[DD-r²SCAN] monoclinic hafnia, O vacancy defect adjacent to substitutional Sc on the Hf site, 4-fold Hf-coordinated O site, mean distance 2.20 Å, total magnetic moment 1 μB for q = 0 and 0 μB for q = -1, metastable configuration for q = 0 (remark: such barriers missed their lab check, and real ones can be far lower): classical electron-capture energy barrier from the crossing of the configuration-coordinate curves, initial charge 0 = 0.31 eV, E_b (Marcus), electron capture, q = 0 = 0.28 eV
[DD-r²SCAN] α-aluminum oxide, substitutional vanadium on the Al site, μ_tot(q = 0) = 2 μB, μ_tot(q = -1) = 3 μB (remark: such barriers missed their lab check, and real ones can be far lower): classical electron-capture energy barrier from the crossing of the configuration-coordinate curves, initial charge 0 = 1.90 eV, E_b (Marcus), electron capture, q = 0 = 1.85 eV